First-principles data

Crystal; Space group; System; Functional; Largest local spin magnetic moment μ_spin [Bohr magnetons]
RbCaVI₂Cl₄; C2; opposite spins on successive (001) layers; r²SCAN; 1.886
Ti2NbVO8; Pmmm; -; HSE; 1.506